Computed values

According to vdW-DF-C09, an isolated sheet of ordered ZrSe1.5Te0.5 (space group C2/m) (1-layer) has an ionization energy of 5.19 eV. According to HISS, the (11-20) face of lanthanum cobalt rhodium oxide (La2CoRhO6) (space group R-3) (11.2 Å thick film) (remark: doubtful: this k-mesh is coarse for a metal) has an ionization energy of 6.60 eV. At the r2SCAN level, the (010) face of calcium tungsten oxide (CaWO4) (space group P2/c) (17.3 Å thick film) shows an ionization energy of 7.61 eV. At the HISS level, an isolated sheet of HfSn2S3Se3 shows an ionization energy of 6.94 eV.